Computed values

r2SCAN run on Pd2SnGe [Pmn21] finished: plasma frequency = 4.84 eV, rms Fermi velocity = 8.03 ×10⁵ m/s, resistivity times mean free path = 17.6 ×10⁻¹⁶ Ω m², lowest plasma frequency = 4.51 eV, highest plasma frequency = 5.29 eV, resistivity times mean free path along best axis = 14.9 ×10⁻¹⁶ Ω m²